AlAuNiHf in P-3m1, Zr on the Hf site, 1-in-8 replacement by r2SCAN -> density of states N(E) averaged over approximately E_F ± 0.4 eV 0.417 states/eV per atom
NbWS4 in P-6m2 by GFN1-xTB (tight binding) -> density of states N(E) averaged over approximately E_F ± 0.4 eV 0.500 states/eV per atom
LaRhNiSnSb in P4/nmm, neutral Rh-on-Sb antisite, 30-atom cell by PBEsol -> density of states N(E) averaged over approximately E_F ± 0.4 eV 0.653 states/eV per atom
Rh7Cr in Fm-3m, neutral O in an interstitial position, 32-site supercell by r2SCAN -> density of states N(E) averaged over approximately E_F ± 0.4 eV 1.129 states/eV per atom, DOS spin polarization near E_F 15.20 %, net spin magnetisation per cell 6.875 Bohr magnetons, largest atomic spin magnetic moment 2.922 Bohr magnetons
La2CaSi2 in P4/mbm, Ga on the Si site, 1-in-12 replacement by SG4 -> density of states N(E) averaged over approximately E_F ± 0.4 eV 0.651 states/eV per atom
Hf2CSn in R-3m, Y on the Hf site, 1-in-14 replacement by HSE06 -> density of states N(E) averaged over approximately E_F ± 0.4 eV 0.346 states/eV per atom
V2Ti3CN4 in I4mm, neutral vacancy on the vanadium sublattice (next to 6 N), 50-site supercell by PBEsol -> density of states N(E) averaged over approximately E_F ± 0.4 eV 0.462 states/eV per atom
Pd4CaGe2 in P42/mnm, Au on the Pd site, 1-in-16 replacement by HSE06 -> density of states N(E) averaged over approximately E_F ± 0.4 eV 0.376 states/eV per atom